1. W4MoS6Te4 [Cm]: r²SCAN+D3(BJ) lattice constant a 13.67 Å, lattice constant b 3.310 Å, lattice constant c 14.85 Å, density 7.990 g/cm³, mean distance to the nearest neighbour 2.483 Å, β of the conventional cell 108.3 °